Q: What does PBEsol on r2SCAN geometries give for an extra W atom in amorphous Zr2Al2O7 (mean over cells' lowest sites) (remark: not checked against measurements; a learned potential made the glass; an electronic state is unsure)?
A: The E(+/0) - E_VBM is 2.78 eV.

Task: estimate the DFT-HSE06 result for a substitutional Rh impurity at the Y site (Rh_Y) in YAG (Al5Y3O12) (remark: less sure for a partly filled d or f shell; the host's gap may be too narrow).
Answer: E(-/2-) - E_VBM 4.56 eV and E_CBM - E(-/2-) 1.73 eV

Q: What does DD-r2SCAN give for the C–P complex (C_Si–P_Si) in 4H-SiC [#186] (Si_k–Si_k site pair, M(q = 0) = 1 μ_B, M(q = -1) = 0 μ_B) (remark: one charge is never the lowest (negative U))?
A: The E(0/-) - E_VBM is 3.15 eV and the E_CBM - E(0/-) is 0.35 eV.

Task: estimate the DD-RSH-CAM + a hydrogenic model with r2SCAN's band mass result for a substitutional H impurity at the O site (H_O) in orthorhombic ordered Mg0.5Zn0.5O [#26] (ordered alloy, Wyckoff position 2a, neighbors: 2 Mg + 2 Zn, mean distance 1.98 Å) (remark: the host's gap may be too wide; this method missed its lab check).
Answer: E(+/0) - E_VBM 5.65 eV and E_CBM - E(+/0) 0.08 eV

Q: What does r2SCAN+rVV10 with HSE06 band edges give for Bi on Mo's site in 2H-MoSe2 [P63/mmc] (remark: not converged with the cell's size; spin-orbit coupling matters here, and is left out; this method missed its lab check)?
A: The E(0/-) - E_VBM is 0.50 eV and the E_CBM - E(0/-) is 0.89 eV.

Task: estimate the dielectric-dependent range-separated hybrid r2SCAN result for In_ad on free-standing ML GaSe (remark: such values missed their lab check).
Answer: E(+/0) - E_VBM 2.69 eV, E_CBM - E(+/0) 1.04 eV, (+1/0) transition level referenced to vacuum -4.10 eV, E(0/-) - E_VBM 2.72 eV, E_CBM - E(0/-) 1.01 eV and (0/-1) transition level referenced to vacuum -4.07 eV

Task: estimate the dielectric-dependent range-separated hybrid r2SCAN result for an adatom of Sb on free-standing monolayer 1T-ZrS2 (remark: such values missed their lab check).
Answer: E(0/-) - E_VBM 2.30 eV, E_CBM - E(0/-) 0.56 eV and (0/-1) transition level referenced to vacuum -5.21 eV

Task: estimate the DFT-r2SCAN result for the Hf–vacancy complex (Hf_Al–V_O) in theta-Al2O3 (global-minimum configuration found for each charge state) (remark: not checked against measurements).
Answer: E(+/0) - E_VBM 3.62 eV, rate of change with pressure of E_T − E_V for the (+1/0) level -3 meV/GPa and pressure coefficient of the energy separation from the (+1/0) level up to the CBM 48 meV/GPa

Q: What does G0W0@r2SCAN + r2SCAN relaxation energies give for a substitutional Pd impurity at the Nb site (Pd_Nb) in ferroelectric NbLiO3 (remark: less sure for a partly filled d or f shell; a charge may not be stable; the carriers may be the host's own; the host's gap is unsure; a doubtful quasiparticle; not converged with the cell's size; not checked against measurements)?
A: The E(4-/5-) - E_VBM is 5.13 eV.

Task: estimate the DFT-r2SCAN result for the Be–vacancy complex (Be_Ga–V_Ga) in hexagonal GaN (μ_tot(q = -1) = 3 μB, μ_tot(q = -2) = 2 μB, q = -2 in a metastable atomic configuration) (remark: the spin is unsure; this method missed its lab check).
Answer: E(-/2-) - E_VBM 1.26 eV and E_CBM - E(-/2-) 1.11 eV

Q: What does r2SCAN with HSE06 band edges give for interstitial Mn in ZrSiO4 [I41/amd] (remark: a lower state may be missing; less sure for a partly filled d or f shell; an unsure finite-size correction; the host's gap may be too narrow)?
A: The E(4+/3+) - E_VBM is 1.12 eV, the E_CBM - E(4+/3+) is 5.33 eV, the E(3+/2+) - E_VBM is 2.12 eV and the E_CBM - E(3+/2+) is 4.33 eV.

Task: estimate the DFT-HSE06 result for a single Ni atom adsorbed on free-standing puckered GeSe monolayer (remark: the same atoms are lower as another defect; such values missed their lab check).
Answer: E(+/0) - E_VBM 0.54 eV, E_CBM - E(+/0) 1.37 eV, (+1/0) transition level referenced to vacuum -4.57 eV, E(0/-) - E_VBM 1.03 eV, E_CBM - E(0/-) 0.88 eV and (0/-1) transition level referenced to vacuum -4.08 eV

Task: estimate the DD-RSH-CAM result for Cd on Si's site in Si2CN4 [Aea2].
Answer: E(-/2-) - E_VBM 2.71 eV and E_CBM - E(-/2-) 4.75 eV

Q: What does DFT-r2SCAN give for the S–Sn complex (S_Si–Sn_Si) in diamond cubic Si [#227] (global-minimum configuration found for each charge state)?
A: The E(2+/+) - E_VBM is 0.28 eV, the rate of change with pressure of E_T − E_V for the (+2/+1) level is -3 meV/GPa and the pressure coefficient of the energy separation from the (+2/+1) level up to the CBM is -14 meV/GPa.

Task: estimate the HSE06 on r2SCAN geometries result for an extra W atom in amorphous Si3N4 (mean over cells' lowest sites) (remark: not checked against measurements; a learned potential made the glass; the guest binds to a flaw of the glass in some cells).
Answer: E(4+/3+) - E_VBM 0.85 eV, E(3+/2+) - E_VBM 1.02 eV and E(2+/0) - E_VBM 1.91 eV

Q: What does r2SCAN with HSE06 band edges give for a substitutional Pt impurity at the Pb site (Pt_Pb) in rhombohedral ordered PbZr0.5Ti0.5O3 [#160] (site 3a, first coordination shell 9 × O, average site–O distance 2.77 Å) (remark: spin-orbit coupling matters here, and is left out; less sure for a partly filled d or f shell; a charge may not be stable; the host's gap is unsure)?
A: The E(4+/3+) - E_VBM is 0.35 eV, the E_CBM - E(4+/3+) is 3.53 eV, the E(3+/2+) - E_VBM is 0.51 eV and the E_CBM - E(3+/2+) is 3.37 eV.

Task: estimate the r2SCAN+rVV10 with HSE06 band edges + a polaron self-interaction correction result for a substitutional Sc impurity at the Mg site (Sc_Mg) in cubic ordered Mg0.75Cd0.25Te [#215] (chemically ordered alloy) (remark: spin-orbit coupling matters here, and is left out; less sure for a partly filled d or f shell; the host's gap may be too narrow; this method missed its lab check).
Answer: E(+/0) - E_VBM 1.94 eV and E_CBM - E(+/0) 0.82 eV

Task: estimate the DFT-HSE06 result for a substitutional Pd impurity at the Zn site (Pd_Zn) in cubic ordered ZnSe0.25S0.75 [#215] (chemically ordered alloy) (remark: less sure for a partly filled d or f shell; a charge may not be stable; the host's gap may be too narrow).
Answer: E(-/2-) - E_VBM 2.74 eV and E_CBM - E(-/2-) 0.30 eV

Q: What does r2SCAN+rVV10 with spin–orbit coupling give for Se-substitutional As in freestanding ML 1T-SnSe2 (remark: one charge is never the lowest in HSE06 (negative U); such values missed their lab check)?
A: The E(0/-) - E_VBM is 0.55 eV, the E_CBM - E(0/-) is 0.53 eV and the (0/-1) transition level referenced to vacuum is -5.74 eV.

Task: estimate the DFT-HSE06 result for interstitial Ru (Ru_i) in tetragonal ordered In0.5Al0.5P [#115] (remark: a lower state may be missing; less sure for a partly filled d or f shell; a charge may not be stable; this method missed its lab check).
Answer: E(0/-) - E_VBM 1.91 eV, E_CBM - E(0/-) 0.36 eV, E(-/2-) - E_VBM 2.05 eV and E_CBM - E(-/2-) 0.22 eV

Q: What does DD-PBE0 on r2SCAN geometries give for an extra Ni atom in amorphous SiO2 of low density (mean over cells' lowest sites) (remark: not checked against measurements; the glass is a bond-switching model)?
A: The E(2+/+) - E_VBM is 4.77 eV and the E(+/-) - E_VBM is 8.01 eV.

Q: What does DFT-HSE06 give for Ir on Sn's site in rutile SnO2 [P42/mnm] (in its lowest form at each charge) (remark: not checked against measurements)?
A: The E(2+/+) - E_VBM is 0.28 eV, the rate of change with pressure of E_T − E_V for the (+2/+1) level is -2 meV/GPa and the pressure coefficient of the energy separation from the (+2/+1) level up to the CBM is 57 meV/GPa.

Q: What does G0W0@r2SCAN + r2SCAN relaxation energies give for a substitutional C impurity at the Al site (C_Al) in cubic ordered In0.25Al0.75As [#215] (chemically ordered alloy) (remark: not converged with the cell's size; not checked against measurements)?
A: The E(+/0) - E_VBM is 1.45 eV and the E(0/-) - E_VBM is 1.75 eV.

Q: What does r2SCAN with HSE06 band edges give for interstitial Au (Au_i) in rhombohedral AlLaO3 [#167] (remark: a lower state may be missing; the guest may have taken a host atom's site; not converged with the cell's size; spin-orbit coupling matters here, and is left out; less sure for a partly filled d or f shell; r2SCAN misplaces the host's 4f levels; the host's gap may be too narrow)?
A: The E(+/-) - E_VBM is 3.82 eV and the E_CBM - E(+/-) is 1.50 eV.